| formula | case | method | remark | quadrupole coupling C_Q of ¹⁷O [MHz] | field-gradient asymmetry η |
|---|---|---|---|---|---|
| glassy InGaZnO4 | O atom (bonded to 2 Ga and 1 Zn at 1.80 to 2.06 Å), non-defective cell, melt-quench realization 2 | r2SCAN meta-GGA | such values missed their lab check; a learned potential made the glass | 5.60 | 0.36 |